First-principles data

The (101) face of tetragonal RhPt2Zn3 (space group P4/mmm, no. 123) (11.4 Å slab) was studied in r²SCAN+SOC, where its electronic density of states near the Fermi level (within about 0.2 eV) equals 0.349 states/eV per atom.
A neutral Se interstitial in CaCu2Sb2O4Se2 (space group I4/mmm) (44-atom cell, from the pure elements) was studied in r²SCAN+D3(BJ), where its formation energy E_f equals 1.50 eV.
Within DFT-PBEsol, a neutral Co vacancy (next to 2 Co, 4 Fe and 6 Pd) in Fe2Co3Pd3 (space group P-4m2) (32-atom cell) is found to have an electronic density of states near the Fermi level (within about 0.4 eV) of 0.868 states/eV per atom, a spin polarization near the Fermi level of -55.80 %, a total spin moment ms of the cell of 45.69 μ_B and a largest local spin magnetic moment μ_spin of 3.099 μ_B.
Within MS1, the (11-20) surface of YAuSi (space group P-6m2) (4.3 Å film) (remark: doubtful: it includes the strain energy of another functional's geometry) is found to have a surface energy of 1.46 J/m2.
Within DFT-PBEsol, a neutral interstitial Li atom (Li_i) in trigonal ordered In0.25Ga0.625Al0.125P (space group P3m1, no. 156) (48-atom simulation cell, with respect to the elemental phases) is found to have a formation energy E_f of 0.25 eV.
The (110) face of tetragonal ZrGeO4 (space group I41/amd, no. 141) (11.9 Å slab) was studied in MS0, where its E_vac − E_CBM equals 3.68 eV.
Within DFT (r2SCAN), Ni substituting for Au in Ba5Rh2Au (space group Fmmm) (1 in 4) is found to have an electronic density of states near the Fermi level (within about 0.4 eV) of 0.658 states/eV per atom.
Y substituting for Sc (site 3 of 5) in Sc5Cu5O13 (space group P1) (10% Y) was studied in DFT (r2SCAN), where its unit-cell edge length a equals 5.775 Å, its unit-cell parameter b equals 5.960 Å, its c equals 8.776 Å, its ⟨d⟩ from the doped site to its 7 NNs equals 2.291 Å and its lattice volume change on a per-atom basis equals 1.589 %.
The (010) surface of SrPd2Al (space group Pmmn) (10.3 Å film) was studied in DFT (r2SCAN), where its surface energy equals 1.15 J/m2.
Ag incorporated on the Fe sublattice (AgFe) (site 2 of 5) in rhombohedral Fe5Co2Ni (space group R3m, no. 160) (sublattice concentration 1/20) was studied in r²SCAN+rVV10 (remark: doubtful: it includes the strain energy of another functional's geometry), where its ΔE_sub equals 1.10 eV.
Within revTPSS, the (100) surface of CaB2C2 (space group I4/mcm) (8.0 Å film) is found to have an E_vac − E_CBM of 3.33 eV.
hexagonal Mn3Fe2Si3 (space group P63/mcm, no. 193) was studied in HSE12, where its electronic density of states near the Fermi level (within about 0.4 eV) equals 0.244 states/eV per atom, its spin polarization near the Fermi level equals -6.78 % and its largest local spin magnetic moment μ_spin equals 3.891 μ_B.
Within MS-B86bl, Si substituting for Ga (site 1 of 3) in Ga3AlN3P (space group Pm) (1 in 12) (remark: doubtful: it includes the strain energy of another functional's geometry) is found to have a ΔE_sub of 0.35 eV.
Within rVV10, HfTiSe3Te (space group Pm) is found to have a calculated bandgap of 0.00 eV.
Experiment gives Cr (Im-3m) a mean surface energy of 2.3 J/m² (solid-vapor, at the melting point). Within DFT-PBEsol, the (311) face of α-Cr (4.7 Å slab) (remark: doubtful) is found to have a surface energy of 3.90 J/m2.
A neutral As-site vacancy (VAs) in rhombohedral La8PtAs3Te4 (space group R-3m, no. 166) (simulation box of 32 atoms) was studied in hybrid DFT (HSE06), where its electronic density of states near the Fermi level (within about 0.4 eV) equals 0.519 states/eV per atom.